* 4H-SiC, C-on-Si antisite adjacent to a Sc dopant on a Si site, 4H polytype, charge 0, spin 1/2, on the hexagonal site of Si and the quasi-cubic site of Si, about Cs symmetry, nucleus: C with 3 Si at 1.86 to 1.87 Å, with the most spin: DD-PBE0 on HSE06 geometries isotropic ¹³C hyperfine coupling a 80.8 MHz, axial ¹³C hyperfine coupling b (A∥ = a + 2b) 59.1 MHz, net spin on the atom (in its Voronoi cell) 0.668 electrons